{"formula": "tetragonal Mg4BiSe2Cl", "sg": "#139", "xc": "DD-RSH-CAM", "calculated min. direct gap [eV]": 2.119}